Computed values

According to r2SCAN+rVV10, monoclinic TlCuAsSe<sub>3</sub> (P2<sub>1</sub>/m) has a permittivity at 633 nm (ε1) of 19 and a permittivity at 633 nm (ε2) of 11.
At the r2SCAN level, tetragonal Sc<sub>8</sub>InS<sub>4</sub> (I4/m) shows a permittivity at 633 nm (ε1) of 0.39 and a permittivity at 633 nm (ε2) of 12.
According to r2SCAN, orthorhombic TiPS (Immm) has a permittivity at 633 nm (ε1) of 17 and a permittivity at 633 nm (ε2) of 13.
According to r2SCAN, orthorhombic RhCu (Pmmn) has a permittivity at 633 nm (ε1) of -16 and a permittivity at 633 nm (ε2) of 28.
At the r2SCAN level, orthorhombic Sc<sub>3</sub>Ni<sub>4</sub>P<sub>4</sub> (Immm) shows a permittivity at 633 nm (ε1) of 7.9 and a permittivity at 633 nm (ε2) of 20.
According to r2SCAN, monoclinic Ag<sub>5</sub>Au<sub>4</sub>In (C2/m) has a permittivity at 633 nm (ε1) of -16 and a permittivity at 633 nm (ε2) of 5.6.
At the r2SCAN level, Cu2C2N3H2Cl2 (Imma) shows a permittivity at 633 nm (ε1) of 3.3 and a permittivity at 633 nm (ε2) of 0.07.
According to r2SCAN, MnRhPt2 (P4/mmm) has a permittivity at 633 nm (ε1) of -7.7 and a permittivity at 633 nm (ε2) of 25.